Simulation summary

Within HSE06 on r2SCAN geometries, an O atom (bonded to 2 Ga and 1 Zn at 1.81 to 1.98 Å) in InGaZnO4 quenched into the amorphous state at 270 K ps⁻¹ (melt-quench model no. 7, without defects) (remark: such values missed their lab check; a learned potential made the glass) is found to have a ¹⁷O NMR quadrupolar coupling parameter C_Q of 5.71 MHz.